r²SCAN gives neutral Oᵢ in IrAg₂CuAl₄ (#156) (32-atom supercell) a maximum host-atom displacement of 0.755 Å.